Task: estimate the PBE+D3(BJ) result for hexagonal palladium disulfide in No. 194.
Answer: energy relative to the Pbca structure 383.6 meV/atom

Q: What does r²SCAN give for rutile hafnium(IV) oxide (remark: doubtful: it includes the strain energy of another functional's geometry)?
A: The energy relative to the Pbca structure is 26.73 meV/atom.